First-principles data

Task: estimate the r2SCAN result for BiSbMnFeO6 (R3).
Answer: net magnetization 0.8 μB/atom

Q: What does RPBE give for the (001) surface of PtPdGeSi (P2₁/m, No. 11) (12.2-Å-thick slab) (remark: doubtful: it includes the strain energy of another functional's geometry)?
A: The surface energy per unit area is 0.8 J/m^2.